Na2Cu2ThS4 (C2/m) was studied in r2SCAN shifted to the HSE06 gap, where its refractive index n (λ → ∞) equals 2.40, its optical dielectric constant equals 5.78, its RI at 589 nm equals 2.59, its optical anisotropy Δn in the long-wavelength limit equals 0.218, its birefringence (λ = 589 nm) equals 0.303 and its energy at which direct absorption first reaches 1 per micrometre equals 2.43 eV. Within r²SCAN, La2PtN2 (I4/mmm) is found to have a computed energy band gap of 0.00 eV. Sr2PbTe3 (Immm) was studied in HSE06, where its computed smallest valence-to-conduction band separation at the same k-point equals 2.20 eV, its computed band gap with SOC equals 1.78 eV and its computed direct band gap with SOC equals 1.83 eV. Ba2MgS3 (Pnma) was studied in r2SCAN+rVV10, where its electron effective mass equals 0.50 m₀.